Calculated properties

Crystal	Space group	System	Functional	Calculated band gap E$_{g}$ [eV]
MgTaNbO$_{6}$	P4$_{2}$nm	+2.25% biaxial strain in the (001) plane, other dimensions held	LDA	2.34